First-principles data

Within r2SCAN, tetragonal FeCo4Ni4 in I4/mmm, no. 139 is found to have a reflectance (450 nm) of 63 %, a reflectance (550 nm) of 63 %, a reflectance (633 nm) of 65 % and a reflectance (650 nm) of 66 %.